First-principles data

delta-Al3Ni2, copper atom occupying an aluminum lattice site (6-fold site), site fraction 1/18 | DFT-HSE06 | DOS within ~0.4 eV of EF 0.251 states/eV per atom
PuPt2 (Fd-3m) | mBEEF | DOS within ~0.4 eV of EF 2.186 states/eV per atom | degree of spin polarisation around EF 78.04 % | largest atomic spin magnetic moment 5.404 μ_B
Ag4 Al1 Ba2 Ga3 (C222), neutral aluminum-on-silver antisite (site 1 of 3), cell size N_atoms = 30 | DFT-HSE06 | DOS within ~0.4 eV of EF 0.469 states/eV per atom
In2Al2N3As (Pm), neutral Al-on-In antisite (site 2 of 4), 32-atom cell | DFT-r2SCAN | DOS within ~0.4 eV of EF 0.105 states/eV per atom
Au6 Lu1 Y1 (Pmm2) | DFT-HSE06 | DOS within ~0.4 eV of EF 0.312 states/eV per atom | isotropic shear modulus μ (Hill approximation) 33.59 GPa | Hill Young's modulus EH 91.66 GPa | highest zone-center phonon frequency of the computed cell 165.9 cm-1 | formation energy referenced to the Pmmn phases of YAu3 and LuAu3 1.414 meV atom⁻¹ | isotropic Poisson ratio (VRH) 0.365
YGa2 (P6/mmm) | DFT-r2SCAN | DOS within ~0.4 eV of EF 0.368 states/eV per atom | isotropic shear modulus μ (Hill approximation) 63.36 GPa | Hill Young's modulus EH 151.2 GPa | elastic stiffness constant C11 196.4 GPa | elastic stiffness constant C12 59.83 GPa | elastic stiffness constant C13 31.54 GPa
Ag3 In1 Zn3 (P63/m), neutral indium-on-zinc antisite, cell size N_atoms = 28 | r2SCAN+D3(BJ)+SOC | DOS within ~0.4 eV of EF 0.221 states/eV per atom
Ca2 In1 Ir1 N1 (P4/mmm) | r2SCAN+rVV10 | DOS within ~0.4 eV of EF 0.421 states/eV per atom